First-principles data

acetone adsorbed on α-cristobalite SiO2(101) with 2.4 OSiMe3 and 2.4 OH per nm², coverage 0.61 per nm², reacted: C4H9O (with CH3 from the surface, on Si) | r2SCAN+rVV10 (remark: not checked against measurements; one of several forms of this termination; other products may be lower) | E_ads for reactive adsorption from the gas phase (negative if exothermic) -1.80 eV
the reaction Ti(CH3)* → Ti(CH2)* + H* on Si-terminated TiSi(210) (axes b < c < a) | harmonic transition-state theory on rev-vdW-DF2 (remark: this method missed its lab check on barriers) | decadic logarithm of the forward rate coefficient in s⁻¹ at 200 °C 3.7 | decadic logarithm of the forward rate coefficient in s⁻¹ at 300 °C 5.4 | decadic logarithm of the forward rate coefficient in s⁻¹ at 400 °C 6.5 | lg(k_rev/s⁻¹) at 300 °C, site-normalised, unit coverages 8.1
wurtzite GaN (space group No. 186), F interstitial paired with a P-for-N substitution, charge 0, spin 1/2, about Cs symmetry, nucleus: Ga with 3 N at 1.94 Å and 1 P at 2.25 Å, 2.25 Å from the atom with the most spin, mean of 2 alike | r2SCAN on HSE06 geometries (remark: this charge is never the stable one) | nuclear quadrupole coupling constant (NQCC) of gallium-69 8.33 MHz | local spin population from Voronoi analysis 0.005 electrons
(0001)-oriented α-Al2O3 with a hydroxylated surface, 15.3 bridge-bonded OH per nm², reaction O-H* + Hf(NEt2)4 → O-Hf(NEt2)3* + HNEt2 (first ligand exchange), 1.37 nm² surface cell | ωB97M-V//r2SCAN+rVV10 (remark: not checked against measurements; includes a rearrangement after desorption; other bonds change too) | energy required to desorb the gaseous product -1.08 eV
In-doped 3C-SiC (F-43m) with 6.25% of the Si sites substituted (3.0×10²¹ cm⁻³), neutral dopants in a periodic supercell, undoped r2SCAN lattice parameters, without SOC | TASK on r2SCAN geometries (remark: the same calculation in HSE06 missed its lab check) | calculated band gap change of the undoped host at the same hole concentration in a jellium background 0.082 eV | hole optical mass in the jellium-doped pure host at equal carrier density 0.704 m_e | unscreened plasma energy Ep of the host crystal with the same hole density compensated by jellium instead of dopant ions 2.43 eV
beta-Sr2GeN2, relaxed using the r2SCAN functional, a the shortest axis and c the longest | LAK (remark: its Fermi surface is small, so slight doping could change this greatly) | ρ₀λ product along a (constant mean free path approximation) 160 ×10⁻¹⁶ Ω m² | resistivity–mean free path product for transport along b, constant-λ approximation 1600 ×10⁻¹⁶ Ω m² | resistivity–mean free path product for transport along c, constant-λ approximation 425 ×10⁻¹⁶ Ω m² | ρλ (constant λ, from direction-averaged σ) 325 ×10⁻¹⁶ Ω m²
initially bare Si0.5Ge0.5(100), with buckled dimers (p(2×2)), after adsorbing 1.6 HF per nm², 1.23 nm² surface cell | rev-vdW-DF2//r2SCAN+rVV10 (remark: one random arrangement of the alloy; r2SCAN+rVV10 missed its lab check on level shifts) | modification-induced vacuum level shift, measured against the potential deep inside the slab 0.38 eV
gas-phase dissociative ionization e⁻ + Al(allyl)3 → Al(allyl)2⁺ + allyl + 2 e⁻ | B2GP-PLYP-D3(BJ)//ωB97X-D3(BJ) (remark: not checked against measurements) | thermodynamic energy threshold E_thr at 0 K 8.56 eV
*C2H5 + *O → *C2H4 + *OH on Cu(111) | harmonic transition-state theory on RPBE//rev-vdW-DF2 | base-10 logarithm of the per-site forward rate constant in s⁻¹ at 200 °C and unit coverages 8.0 | base-10 logarithm of the per-site forward rate constant in s⁻¹ at 300 °C and unit coverages 8.9 | base-10 logarithm of the per-site forward rate constant in s⁻¹ at 400 °C and unit coverages 9.5 | lg(k_rev/s⁻¹) at 300 °C, site-normalised, unit coverages 5.1
N on O's site in amorphous In-Zn oxide (In:Zn = 1:1), at an O site originally bonded to Zn at 1.93 Å, In at 2.11 Å, In at 2.13 Å, In at 2.62 Å, Fermi level at the conduction band minimum, against ½N2 and ½O2 | r2SCAN meta-GGA (remark: a learned potential made the glass; not checked against measurements, and a related check on crystals missed; a single hole may be bound too weakly; one site in one model) | energy of formation for charge state 0 4.58 eV
substitutional Ga at a site 3.9 Å below the Pd(100) surface | r2SCAN+rVV10 on rescaled rev-vdW-DF2 geometries (remark: the same calculation in rev-vdW-DF2 missed its lab check on pure metals) | substitutional incorporation energy (Ga source: gaseous GaH3 minus 3/2 H2, Pd sink: crystalline Pd) -3.77 eV
ZnInGaO4 (space group No. 160), Y-for-Zn substitution | r2SCAN with HSE06 band edges + a hydrogenic model with r2SCAN's band mass (remark: the host's gap may be too narrow; this method missed its lab check) | donor level (+/0) above Ev 3.00 eV | donor level (+/0) below Ec 0.03 eV
removal of one neutral NH2 fragment from the free MoF5(NH2)⁻ ion to leave MoF5⁻ | ωB97M-V//ωB97X-D3(BJ) (remark: not checked against measurements) | E_diss at 0 K 2.39 eV
first intermediate species in the mechanism by which HF2⁻ splits the Ti–O linkage of TiF3–OTi(OH)3 (a molecular cluster model of TiO2) in water, 3 further explicit waters, etchant at 1 mol/L, a path on which the metal first binds the new group; at this point: with the bond whole and a new group other than water on the metal | B3LYP-D4/C-PCM | distance between the central Ti and the leaving O 1.760 Å
Mo (space group No. 229), freestanding 1.78-nm-thick (110)-oriented thin film, 8 monolayers, 300 K, transport along [1-1-1] | PBEsol on rescaled r2SCAN geometries (remark: not checked against measurements) | conductance per unit width in the ballistic limit (Fermi energy shifted by -0.2 eV) 30.5 G₀/nm | conductance per unit width in the ballistic limit (Fermi energy shifted by -0.1 eV) 30.9 G₀/nm | conductance per unit width in the ballistic limit (Fermi energy shifted by +0.1 eV) 32.9 G₀/nm | conductance per unit width in the ballistic limit (Fermi energy shifted by +0.2 eV) 35.4 G₀/nm
HCHO* → HCO* + H* on Hf/N-terminated HfN(100) | rev-vdW-DF2 (remark: the program warned about an electronic state) | dTS(C-H), breaking bond 1.77 Å | absolute value of the transition-state imaginary frequency, frozen slab 772 cm-1 | net Bader charge of the adsorbate at the transition state -1.26 e | ZPE difference between transition state and initial state -0.16 eV
V_O near the a-Al2O3/a-InGa3Zn2O8 interface, interface 2, depth 2.8 Å into a-InGa3Zn2O8, CN(Ga) = 3, CN(Zn) = 1 | HSE06 hybrid DFT (remark: one site in one model; one charge is only metastable; a lower structure may be missing; this method missed its lab check) | thermodynamic transition level ε(+2/+1) relative to the valence band maximum of amorphous InGa3Zn2O8 4.08 eV | Ec − E(+2/+1), amorphous InGa3Zn2O8 -1.22 eV | thermodynamic transition level ε(+2/+1) relative to the valence band maximum of amorphous Al2O3 3.69 eV | Ec − E(+2/+1), amorphous Al2O3 1.75 eV
a-TiO2 with a surface OH coverage of 4.1 per nm², reaction C2H5O* + H2 → EtOH + H* at a full inhibitor layer of ethanol (bound by EtOH + OH* → C2H5O* + H2O; 4.1 per nm²), 1.46 nm² supercell | r2SCAN+rVV10 (remark: one patch of a glass that a learned potential made) | Bader atomic charge of the Ti atom taking part in the reaction, at the transition state 2.29 e | Bader atomic charge of the O atom taking part in the reaction, at the transition state -1.16 e
gaseous OsOCl2, name: dichlorooxoosmium | PBE0-D3(BJ)//ωB97X-D3(BJ) | triplet energy relative to the singlet (without ZPE) 0.24 eV
amorphous phase of In-Ga-Zn-O with 1:3:6 cation stoichiometry, O atom (bonded to 1 Ga and 2 Zn; 2.18 Å from the defect) at interstitial H (charge -1; as a hydroxyl; nearest metals Zn at 2.4 Å, Zn at 2.4 Å, In at 2.6 Å, Zn at 2.7 Å and Zn at 2.7 Å) | HSE06 on r2SCAN geometries (remark: such values missed their lab check; a learned potential made the glass; metals trap two of the electrons, and in HSE06 such forms are almost never as stable as charge +1) | electric quadrupole coupling constant C_Q of the O-17 nucleus 4.15 MHz
Ga/F co-substituted tetragonal Hf0.5Zr0.5O2 of space group P42/nmc, with Ga on 6.25% of cation sites and F on 3.12% of anion sites, unstressed, disorder represented by a single Hf15Zr15Ga2O62F2 quasirandom cell | HSE06 on r2SCAN+rVV10 geometries (remark: not checked against measurements) | offset of the highest occupied level from that of the polar Pca2_1 phase, aligned at the anions -0.12 eV | lowest unoccupied level relative to that of the polar Pca21 phase, aligned at the anions 0.07 eV
SiCl2OC(CH3)(CHC(CH3)(O)) adsorbed on Si-terminated MnP-type RhSi(011) (axes b < a < c) | rev-vdW-DF2 (remark: some starts fell apart, so it may be short-lived) | nearest surface Si distance from adsorbate O 1.71 Å | nearest surface Si distance from adsorbate C 1.97 Å | nearest surface Rh distance from adsorbate Si 2.32 Å | nearest surface Si distance from adsorbate Cl 2.41 Å | d_max(C-C) within the adsorbate 1.52 Å | maximum C-O bond length within the adsorbate 1.45 Å
pristine tungsten (110) surface, one impact of a neutral 15 eV Ar atom, incident along the normal, on a line that passes 0.87 Å from W at the top and 0.84 Å from W 2.1 Å below the top, slab at 0 K | r2SCAN molecular dynamics (remark: one trajectory, not a mean) | E_kin of the remaining atoms at the final time step (270 fs) 2.18 eV | ΔPE at the last time step (270 fs) 2.63 eV | accumulated damping loss E_damp to the surrounding solid at the last time step (t = 270 fs) 0.88 eV
Si-O bond breaking by acid hydrolysis (H3O⁺, aqueous) in the Si(OH)3-OSi(OH)3 cluster model of SiO2, no further explicit waters, etchant at 1 mol/L, associative path | LC-ωPBE-D3(BJ)/SMD//B3LYP-D4 (remark: this method missed its lab check; with so few waters the separated reactants lie too high, so the etchant seems too reactive) | G_rel of the reactant complex (RC) at 25 °C, with the infinitely separated reactants set to zero -18.8 kJ/mol | free energy of the Si–O bond-forming transition state TS1 relative to the isolated reactants at 25 °C 74.3 kJ/mol | ΔG(INT) vs. separated reactants (adduct, 25 °C) 48.9 kJ/mol | ΔG‡(TS2) with respect to the separated reactants for Si–O bond scission at 25 °C 61.6 kJ/mol | Gibbs free energy change from the separated reactants to the product complex at 25 °C 26.3 kJ/mol
monoclinic ZrO2, space group P21/c, with Ce substituted on 6.25% of the cation sublattice, unstressed, disorder represented by a single Zr30Ce2O64 quasirandom cell | r2SCAN+rVV10 (remark: not checked against measurements) | bulk modulus K (VRH) 157 GPa | shear modulus G (VRH) 87 GPa
bare, unpassivated (-111) surface of the monoclinic polymorph of ZrO2, surface Zr atom (bonded to 6 O, and to N of the adsorbate; 0.8 Å below the adsorbate-free surface's top heavy atom) beside the adsorbed product of the step SiMe3(NMe2) → SiMe3* + NMe2*, surface concentration Γ = 0.75 nm⁻² | HSE06 ΔSCF on r2SCAN+rVV10 geometries (remark: its lab check passed, but had no case like this; the product may have lower forms; less sure for a transition metal in a compound) | Zr 3d5/2 chemical shift referenced to the substrate's own Zr 3d5/2 line 0.21 eV
Ag (space group No. 225), Ca_Ag at the (111) intrinsic stacking fault | r2SCAN (VASP) (remark: this method missed its lab check) | change in fault energy per 1% of sites, estimated for a dilute random solid solution -0.9 mJ/m²
NiSi2 (space group Fm-3m), free-standing 3.05 nm thick (110) film, 16 atomic layers | PBEsol on rescaled r2SCAN geometries (remark: not checked against measurements) | formation energy per atom relative to the parent bulk crystal at 0 K 0.071 eV/atom | energy relative to bulk, normalised to the nominal surface area (T = 0 K) 1.33 J/m2
bare TiN(100), reaction imidazole → C3H3N2* + H* (by C-H scission, with the H going to the surface's N), 1.16 nm² cell, gas at 10 Pa | transition-state theory on r2SCAN+rVV10 (remark: this method missed its lab check on sticking probabilities; its electronic state is in doubt; with estimated vibrations) | log10 of the prefactor of the reaction from the adsorbed state in s⁻¹ at 250 °C 12.5 | log10 of the forward rate constant from the adsorbed state (s⁻¹) at 250 °C 3.2
Zn substituting for Al at the (112)[1-10] symmetric tilt grain boundary in θ-CuAl2, substituting on the most compressed Al site, one solute atom per 0.83 nm² | r2SCAN meta-GGA (remark: not checked against measurements) | E_seg relative to a substitutional site in bulk CuAl2 (negative if bound) -0.31 eV
gas-phase reaction ZrCl2(OH)⁻ → ZrCl2 + OH⁻ | ωB97M-V//ωB97X-D3(BJ) (remark: not checked against measurements) | E_diss at 0 K 5.00 eV
Zr2CS MAX phase (space group P63/mmc), r2SCAN structure | r2SCAN + Boltzmann transport with a constant mean free path (remark: this method missed its lab check; so anisotropic that a polycrystal's value can lie far from the mean) | Hall carrier concentration nH at 295 K (from the magnitude of the mean RH) 0.347 ×10²² cm⁻³ | Hall mobility μH at 295 K per nanometer of mean free path 6.15 cm²/Vs